{"formula": "ordered Ba0.5Ca0.5NbO3", "sg": "P4/mmm", "xc": "revPBE", "remark": "doubtful", "density of states within about 0.2 eV of the Fermi level [states/eV per atom]": 0.265}
{"formula": "SrInPb", "sg": "Pnma", "xc": "r²SCAN+D3(BJ)", "remark": "doubtful: it includes the strain energy of another functional's geometry", "formation energy [eV per atom]": -0.54}
{"formula": "InGa2P3", "sg": "Imm2", "case": "at 1 GPa", "xc": "HSE06@PBE", "computed smallest direct gap [eV]": 2.196}
{"formula": "InNO4", "sg": "P3_221", "case": "under uniaxial strain of -3% in the [11-20] direction", "xc": "GGA-PBE", "remark": "doubtful", "hole mass (harmonic mean over directions) [m_e]": 6.914}
{"formula": "Sn7Si", "sg": "Cm", "case": "+1.5% biaxial strain in the (001) plane", "xc": "GGA-PBEsol", "density of states within about 0.2 eV of the Fermi level [states/eV per atom]": 0.086, "energy relative to the unstrained cell [meV/atom]": 3.645, "mean in-plane stress, positive in tension [GPa]": 1.161}
{"formula": "ordered PdSe0.5Te0.5", "case": "sheet", "xc": "optB88-vdW", "formation energy [eV per atom]": 0.04}
{"formula": "Sb2TiAlO6", "sg": "Pmm2", "xc": "GGA-PBEsol", "longest distance from Al to its first shell of neighbours [Å]": 1.927}
{"formula": "CrOBr", "case": "sheet, +3% equibiaxial in-plane strain", "xc": "r²SCAN", "remark": "doubtful", "electron affinity [eV]": 4.84}